DFT results

We ran v2-sregTM on ZrPtIn (P-62m) and found that its density of states within about 0.2 eV of the Fermi level is 0.322 states/eV per atom.